Calculated properties

HSE06+rVV10 on r2SCAN+rVV10 geometries run on one Ru atom adsorbed on free-standing monolayer h-BN with a six-atom (one-ring) hole whose 6 rim atoms are each capped by one H (remark: the same calculation in r2SCAN+rVV10 missed its lab check; the atom pulls one of the sheet's from its place) finished: ETS − E_free atom for penetration through the sheet = -0.97 eV, transition-state energy for passing through the sheet, relative to an adatom on the pristine sheet = -0.17 eV
optB88-vdW//rev-vdW-DF2 run on SiHF₃* → SiHF₂* + F* on the Si-terminated tetragonal WSi₂(112) surface (remark: not checked against measurements) finished: ΔE_rxn (species adsorbed separately) = -0.88 eV
RPBE//rev-vdW-DF2 run on SiI2 adsorbed on Si-terminated ZrSi2(021) (axes c < a < b) (remark: the same calculation in rev-vdW-DF2 missed its lab check) finished: adsorption energy (negative values indicate binding) = -1.59 eV, formation energy taking HI(g), SiH₄(g) and H₂(g) as reference states = -1.62 eV
scalar-relativistic LDA run on Ga–Br pair (neutral atoms, isolated), lowest-lying state found, measured from the free-atom dissociation limit (remark: not checked against measurements) finished: E_int at R = 2 Å = -4.155 eV
RPBE//r2SCAN+rVV10 run on initially bare Ir(111), after adsorbing 15.7 N per nm², removal of one surface atom as Ir(g), 0.76 nm² cell (remark: not checked against measurements; a rebuilt layer, which a real surface needn't reach; an upper bound) finished: lowest-energy removal cost among the sites examined, any ligands taken off the surface = 7.45 eV
transition-state theory on r2SCAN+rVV10 run on amorphous SiO₂ with 4.1 OH/nm², reaction Ru(PhEt)(Et-chd) → Ru(PhEt)* + Et-chd (Ru(PhEt)(Et-chd) = (1-ethyl-1,4-cyclohexadiene)(ethylbenzene)ruthenium) at a full inhibitor layer of butylphosphonic acid (bound by BuPO3H2 + OH* → PC4H10O3* + H2O; 3.4 per nm²), cell footprint 1.45 nm², gas pressure set to 10 Pa (remark: not checked against measurements; from a constrained structure, not a true saddle; one patch of a glass that a learned potential made; the constraint may raise the top; the slab has a lower form; the true top may be higher; with estimated vibrations) finished: log10(A / s⁻¹) for the reaction from the adsorbed state at 250 °C = 13.1, common logarithm of the forward reaction rate coefficient (per second, from the adsorbed state) at 250 °C = -27.3
DFT (PBEsol) run on CoSi₂ (Fm3̄m, no. 225), C1 fluorite lattice, compression ∥ [100], all other σij = 0 finished: true stress in compression at 0.8% strain = 1.18 GPa, true stress in compression at 2% strain = 3.08 GPa, true stress in compression at 4% strain = 6.84 GPa, true stress in compression at 6% strain = 11.5 GPa, true stress in compression at 8% strain = 17.1 GPa, true stress in compression at 10% strain = 24.1 GPa
HSE06 on r2SCAN geometries run on AlN (P6₃mc, no. 186), threading mixed dislocation (TMD), b = 1/3⟨11-23⟩, line direction [0001], slip plane (11̄00), lowest-energy core found, dislocation dipole with 17 Å core separation (remark: not checked against measurements; a split core, whose energy depends on the cell; the lowest core is split in two, so its energy depends on the cell) finished: E/L (core + elastic), average over two unlike cores = 4.265 eV/Å
HSE06 on r2SCAN geometries run on a-InGaZnO (In:Ga:Zn = 1:1:2), O atom (bonded to 3 In and 1 Zn; 2.59 Å from the defect) at interstitial H (charge +1; as a hydroxyl; nearest metals Zn at 2.3 Å, In at 2.6 Å, In at 2.8 Å, Ga at 2.8 Å and Zn at 3.3 Å) (remark: such values missed their lab check; a learned potential made the glass) finished: ¹⁷O quadrupolar coupling constant C_Q = 3.37 MHz
HSE06-D3(BJ)//r2SCAN+rVV10 run on H:Si(100)-2×1 with both atoms of every dimer singly terminated, reaction Si-H* + SiH3(NSi2H6) → Si-NSi2H6* + SiH4 (ligand's swap with surface hydrogen), 1.18 nm² surface cell (remark: not checked against measurements) finished: ΔE_ads of the pre-reaction complex (negative when bound) = -0.64 eV, E_rxn (non-interacting reactants to non-interacting products) = -0.34 eV, net energy change for adsorption plus surface reaction, starting from separated reactants and excluding product desorption = -0.58 eV, ΔE_des (gaseous product) = 0.24 eV
rev-vdW-DF2//r2SCAN+rVV10 run on otherwise clean Ge(001)-2×1, reaction C(CH3)3* → H* + CH2C(CH3)2(g) (β-hydride elimination; the group's β H atom goes to a surface Ge atom that is two bonds from its site) at the two atoms of one dimer (Ge-C(CH3)3 and Ge-H), 2.56 nm² cell (remark: not checked against measurements) finished: reaction energy including product desorption = 1.67 eV, pre-desorption reaction energy (to adsorbed products) = 0.83 eV, energy required to desorb the gaseous product = 0.84 eV
hybrid DFT (HSE06) run on β-Si₃N₄, Bᵢ center, in the energetically most favorable arrangement on its migration route (remark: not checked against measurements) finished: minimum eigenvalue of the elastic dipole tensor P(q = +1), electron chemical potential at the VBM (positive for a defect that expands the host) = 3.7 eV, intermediate principal double-force moment of the defect (elastic dipole, positive = expansive), charge +1, Fermi level at the top of the valence band = 5.7 eV, P_max(q = +1, EF = E_VBM), largest eigenvalue of the elastic dipole tensor (positive = expansion) = 21.1 eV